| crystal | space group | case | method | remark | surface energy per unit area [J m⁻²] |
|---|---|---|---|---|---|
| WMoSi4 | Cmmm | (010) surface, 11.7 Å film | DFT-PBEsol | - | 2.71 |
| V2AlC MAX phase | P63/mmc | (11-20) surface, 4.3 Å film | DFT-PBEsol | - | 3.00 |
| TiSi(010) surface | Cmmm | 8.3 Å slab | WC | doubtful: it includes the strain energy of another functional's geometry | 1.35 |
| MoTaN₂(101̄0) surface | P3̄m1 | 7.5 Å slab | PBE+rVV10L | doubtful: it includes the strain energy of another functional's geometry | 2.43 |